Sb at a Σ17(530)[001] STGB of bcc Mo (A = 0.87 nm² per solute) was studied in RPBE (remark: only its sign in r2SCAN was checked against measurements), where its Rice-Wang change in cleavage work per impurity atom (negative when embrittling), impurity left in place on cleavage equals -1.49 eV. The recoil ejection of H2O from the surface of rearranged form of amorphous HfO2 with F, then modified (added HF: 1.7 per nm²) (kick along the outward normal to the group H2O as a whole, which has 1 O-Hf bond to the surface and whose O lies 0.58 Å below the highest atom, 1.19 nm² cell at 0 K) was studied in r2SCAN meta-GGA (remark: not checked against measurements; a learned potential made the glass), where its unrelaxed removal energy of neutral H$_2$O (all atoms fixed) equals 1.79 eV.